At the HSE06 level, Zr3Pb2CaO9 [P4mm] (-0.5% isotropic strain within the (001) plane) shows a calculated band gap of 3.71 eV.
According to PET-OMat-S (machine-learned potential), Sn2Cu2AuNi3 [Pm] has a shear modulus (VRH average) of 33.29 GPa, a Hill-averaged Young's modulus of 92.30 GPa, a VRH Poisson's ratio of 0.386, an aggregate compressional wave velocity V_P of 4.113 km s⁻¹, an aggregate shear-wave velocity V_S of 1.771 km s⁻¹ and a Debye characteristic temperature from elastic data of 244.7 K.
According to rSCAN, Tl3AsSe2S [Cm] has a volume per atom of 29.4 Å3/atom.
According to r2SCAN, CoPdSi2 [P21] (-2.4% uniaxial strain along [100]) has a volume per atom of 12.2 Å3/atom.
According to PBEsol, PdCu3 [Pm-3m] (on the lattice of PdAu3) has a calculated band gap of 0.00 eV. When unstrained PdCu3 (Fm-3m) is measured, the band gap is 0 eV (a metal, no gap).
At the PBE level, MnNd2As2 [Cmcm] shows a cell parameter a of 4.300 Å, a lattice parameter b of 7.472 Å and a unit cell dimension c of 14.81 Å.
At the PBE level, YScInN3 [I4mm] (-1% biaxial strain in the (100) plane) shows a calculated band gap of 0.62 eV.
At the HSE06 level, ZnBe3O4 [Amm2] (under +3.6% shear between [001] and [010]) shows a calculated band gap of 5.53 eV.